Calculated properties

We ran r2SCAN with HSE06's shift on amorphous Ge13Se87 (remark: a learned potential made the glass) and found that its refractive index at 1550 nm is 2.506.
We ran r²SCAN on Nb₀.₆₁La₀.₁₇Ti₀.₁₂Si₀.₁O₂.₂₂ glass (remark: a learned potential made the glass) and found that its static dielectric constant is 21.2.
We ran r2SCAN+rVV10 on Zr₀.₆₃Al₀.₃₇O₁.₈₁₅ glass (remark: a learned potential made the glass) and found that its density is 4.760 g/cm³, its Young's modulus is 129 GPa, its mean coordination of the cations is 5.76, its mean bond length is 2.033 Å and its formation energy is -3.51 eV/atom.
We ran r2SCAN+rVV10 on amorphous Hf45Zr37Sc18 oxide (remark: a learned potential made the glass) and found that its density is 7.284 g/cm³, its Young's modulus is 150 GPa, its mean coordination of the cations is 6.52, its mean bond length is 2.122 Å and its formation energy is -3.72 eV/atom.
We ran r2SCAN with HSE06's shift on Ge₀.₂₆Si₀.₁₈Te₀.₁₉Se₀.₃₇ glass (remark: a learned potential made the glass; this method failed a lab check: Tauc gap, between like materials) and found that its computed Tauc gap is 1.08 eV.
When Mg₀.₅Si₀.₄Al₀.₁O₁.₄₅ glass is calculated with r²SCAN (remark: a learned potential made the glass), the formation energy is -2.944 eV/atom.
When Ge₀.₂₈Te₀.₄₅Se₀.₁S₀.₁₇ glass is calculated with r2SCAN with HSE06's shift (remark: a learned potential made the glass), the refractive index at 1550 nm is 3.304.
We ran r²SCAN on Hf₀.₅₅Ti₀.₃Y₀.₁₅O₁.₉₂₅ glass (remark: a learned potential made the glass) and found that its static dielectric constant is 21.2.
When amorphous Ge13Te87 is calculated with r²SCAN (remark: a learned potential made the glass), the static dielectric constant is 31.6.
We ran r²SCAN on amorphous Zr68Hf17Si15 oxide (remark: a learned potential made the glass) and found that its static dielectric constant is 18.9.
We ran r2SCAN with HSE06's shift on hafnium yttrium oxynitride glass (Y/(Hf+Y) = 0.47, N/(N+O) = 0.1) (remark: a learned potential made the glass) and found that its computed Tauc gap is 4.31 eV and its refractive index at 633 nm is 2.103.
We ran r2SCAN with HSE06's shift on Hf₀.₅₄Ti₀.₃Ta₀.₁₆O₂.₀₈ glass (remark: a learned potential made the glass) and found that its computed Tauc gap is 4.41 eV and its refractive index at 633 nm is 2.189.